DFT results

KCu7CdO2(SeO3)2Cl9 (P63/mmc)
functional: r2SCAN+U
mean Bader basin volume V$_{Bader}$ of K: 21.9 Å3
mean Bader basin volume V$_{Bader}$ of Cu: 10.1 Å3
mean Bader basin volume V$_{Bader}$ of Cd: 15.8 Å3
mean Bader basin volume V$_{Bader}$ of O: 12.8 Å3
mean Bader basin volume V$_{Bader}$ of Se: 17.5 Å3
mean Bader basin volume V$_{Bader}$ of Cl: 29.5 Å3

MgHf2Pd3 (P-3m1)
functional: r2SCAN
mean Bader basin volume V$_{Bader}$ of Mg: 5.8 Å3
mean Bader basin volume V$_{Bader}$ of Hf: 14.0 Å3
mean Bader basin volume V$_{Bader}$ of Pd: 23.9 Å3

Tl$_{2}$SeI$_{2}$Br$_{4}$ (I4/m, No. 87)
functional: r2SCAN+rVV10
mean Bader basin volume V$_{Bader}$ of Tl: 31.4 Å3
mean Bader basin volume V$_{Bader}$ of Se: 16.6 Å3
mean Bader basin volume V$_{Bader}$ of I: 40.6 Å3
mean Bader basin volume V$_{Bader}$ of Br: 33.3 Å3

CaAg$_{2}$O$_{4}$ (Pbcm, No. 57)
functional: r2SCAN
mean Bader basin volume V$_{Bader}$ of Ag: 14.5 Å3
mean Bader basin volume V$_{Bader}$ of Ca: 11.6 Å3
mean Bader basin volume V$_{Bader}$ of O: 12.6 Å3

RbS$_{2}$ (I$\bar{4}$2d, No. 122)
functional: r2SCAN+rVV10
mean Bader basin volume V$_{Bader}$ of Rb: 28.8 Å3
mean Bader basin volume V$_{Bader}$ of S: 32.2 Å3

AgCuFeF$_{6}$ (C2/c, No. 15)
functional: r2SCAN+U
mean Bader basin volume V$_{Bader}$ of Ag: 20.0 Å3
mean Bader basin volume V$_{Bader}$ of Cu: 9.0 Å3
mean Bader basin volume V$_{Bader}$ of Fe: 7.3 Å3
mean Bader basin volume V$_{Bader}$ of F: 14.4 Å3

MnNiRhGa (F-43m)
functional: r2SCAN
mean Bader basin volume V$_{Bader}$ of Mn: 10.3 Å3
mean Bader basin volume V$_{Bader}$ of Ni: 12.5 Å3
mean Bader basin volume V$_{Bader}$ of Rh: 17.2 Å3
mean Bader basin volume V$_{Bader}$ of Ga: 11.9 Å3

Cr$_{3}$Sb(PO$_{4}$)$_{6}$ (P1, No. 1)
functional: r2SCAN+U
mean Bader basin volume V$_{Bader}$ of Cr: 6.5 Å3
mean Bader basin volume V$_{Bader}$ of Sb: 8.5 Å3
mean Bader basin volume V$_{Bader}$ of P: 2.7 Å3
mean Bader basin volume V$_{Bader}$ of O: 15.2 Å3